[GGA-PBE] In2GaP2As in Imm2, orthorhombic, (0 1 0) surface, film thickness 8.3 Å: surface energy γ = 0.56 J m-2